crystal & system & theory & result \\
\hline
gaseous Hf(NEt2)4 & name: tetrakis(diethylamido)hafnium & ωB97M-V//ωB97X-D3(BJ) & N 2p contribution to the orbital from which the electron is removed in vertical ionisation 74 %; H 1s contribution to the orbital from which the electron is removed in vertical ionisation 12 %; C 2p contribution to the orbital from which the electron is removed in vertical ionisation 7 %; r_rms (ionized orbital, vertical ionization) 2.0 angstrom \\
gaseous ScH(NHMe)2 & name: hydridobis(methylamido)scandium & ωB97M-V//ωB97X-D3(BJ) & N 2p contribution to the orbital from which the electron is removed in vertical ionisation 79 %; H 1s contribution to the orbital from which the electron is removed in vertical ionisation 11 %; Sc 3d contribution to the orbital from which the electron is removed in vertical ionisation 6 %; r_rms (ionized orbital, vertical ionization) 1.7 angstrom \\
gaseous Mg(NEt2)(OH) & name: (diethylamido)(hydroxo)magnesium & ωB97M-V//ωB97X-D3(BJ) & N 2p contribution to the orbital from which the electron is removed in vertical ionisation 76 %; H 1s contribution to the orbital from which the electron is removed in vertical ionisation 19 %; r_rms (ionized orbital, vertical ionization) 1.5 angstrom \\
gaseous ZnCl(iPr-amd) & name: chloro(N,N'-diisopropylacetamidinato)zinc & ωB97M-V//ωB97X-D3(BJ) & N 2p contribution to the orbital from which the electron is removed in vertical ionisation 86 %; C 2p contribution to the orbital from which the electron is removed in vertical ionisation 8 %; r_rms (ionized orbital, vertical ionization) 1.9 angstrom \\
gaseous ZnCl(NSi2H6) & name: chloro(disilylamido)zinc & ωB97M-V//ωB97X-D3(BJ) & N 2p contribution to the orbital from which the electron is removed in vertical ionisation 69 %; H 1s contribution to the orbital from which the electron is removed in vertical ionisation 26 %; r_rms (ionized orbital, vertical ionization) 1.8 angstrom \\
gaseous NSi2H6 & name: disilylaminyl radical & ωB97M-V//ωB97X-D3(BJ) & N 2p contribution to the orbital from which the electron is removed in vertical ionisation 71 %; H 1s contribution to the orbital from which the electron is removed in vertical ionisation 23 %; r_rms (ionized orbital, vertical ionization) 1.6 angstrom \\
gaseous AsH2(NEtMe) & name: (ethylmethylamino)arsine & ωB97M-V//ωB97X-D3(BJ) & N 2p contribution to the orbital from which the electron is removed in vertical ionisation 69 %; H 1s contribution to the orbital from which the electron is removed in vertical ionisation 18 %; C 2p contribution to the orbital from which the electron is removed in vertical ionisation 8 %; r_rms (ionized orbital, vertical ionization) 1.6 angstrom \\
gaseous SiCl3(NMe2) & name: trichloro(dimethylamino)silane & ωB97M-V//ωB97X-D3(BJ) & N 2p contribution to the orbital from which the electron is removed in vertical ionisation 67 %; H 1s contribution to the orbital from which the electron is removed in vertical ionisation 17 %; Cl 3p contribution to the orbital from which the electron is removed in vertical ionisation 8 %; C 2p contribution to the orbital from which the electron is removed in vertical ionisation 4 %; r_rms (ionized orbital, vertical ionization) 1.6 angstrom \\
gaseous SiF3(NHMe) & name: trifluoro(methylamino)silane & ωB97M-V//ωB97X-D3(BJ) & N 2p contribution to the orbital from which the electron is removed in vertical ionisation 75 %; H 1s contribution to the orbital from which the electron is removed in vertical ionisation 11 %; C 2p contribution to the orbital from which the electron is removed in vertical ionisation 5 %; r_rms (ionized orbital, vertical ionization) 1.4 angstrom \\
gaseous AlCl2(NH2) & name: amidodichloroaluminium & ωB97M-V//ωB97X-D3(BJ) & N 2p contribution to the orbital from which the electron is removed in vertical ionisation 89 %; Cl 3p contribution to the orbital from which the electron is removed in vertical ionisation 7 %; r_rms (ionized orbital, vertical ionization) 1.3 angstrom \\
gaseous SiI(NMe2)3 & name: tris(dimethylamino)iodosilane & ωB97M-V//ωB97X-D3(BJ) & N 2p contribution to the orbital from which the electron is removed in vertical ionisation 62 %; I 5p contribution to the orbital from which the electron is removed in vertical ionisation 18 %; H 1s contribution to the orbital from which the electron is removed in vertical ionisation 14 %; r_rms (ionized orbital, vertical ionization) 2.1 angstrom \\
gaseous Cu(nacnac)(PH3) & name: (N,N'-dimethyl-2,4-pentanediiminato)(phosphine)copper & ωB97M-V//ωB97X-D3(BJ) & N 2p contribution to the orbital from which the electron is removed in vertical ionisation 46 %; C 2p contribution to the orbital from which the electron is removed in vertical ionisation 43 %; H 1s contribution to the orbital from which the electron is removed in vertical ionisation 6 %; r_rms (ionized orbital, vertical ionization) 2.0 angstrom \\
gaseous SiF3(NEtMe) & name: (ethylmethylamino)trifluorosilane & ωB97M-V//ωB97X-D3(BJ) & N 2p contribution to the orbital from which the electron is removed in vertical ionisation 68 %; H 1s contribution to the orbital from which the electron is removed in vertical ionisation 13 %; C 2p contribution to the orbital from which the electron is removed in vertical ionisation 10 %; r_rms (ionized orbital, vertical ionization) 1.5 angstrom \\
gaseous SnMe3(NHMe) & name: trimethyl(methylamido)tin & ωB97M-V//ωB97X-D3(BJ) & N 2p contribution to the orbital from which the electron is removed in vertical ionisation 75 %; C 2p contribution to the orbital from which the electron is removed in vertical ionisation 10 %; H 1s contribution to the orbital from which the electron is removed in vertical ionisation 10 %; r_rms (ionized orbital, vertical ionization) 1.6 angstrom \\
gaseous Rh(iPr-amd)(CO)2 & name: dicarbonyl(N,N'-diisopropylacetamidinato)rhodium & ωB97M-V//ωB97X-D3(BJ) & N 2p contribution to the orbital from which the electron is removed in vertical ionisation 73 %; Rh 4d contribution to the orbital from which the electron is removed in vertical ionisation 12 %; C 2p contribution to the orbital from which the electron is removed in vertical ionisation 8 %; r_rms (ionized orbital, vertical ionization) 1.9 angstrom \\
gaseous GaH2(NHtBu) & name: (tert-butylamido)dihydridogallium & ωB97M-V//ωB97X-D3(BJ) & N 2p contribution to the orbital from which the electron is removed in vertical ionisation 74 %; C 2p contribution to the orbital from which the electron is removed in vertical ionisation 11 %; Ga 4p contribution to the orbital from which the electron is removed in vertical ionisation 9 %; r_rms (ionized orbital, vertical ionization) 1.5 angstrom \\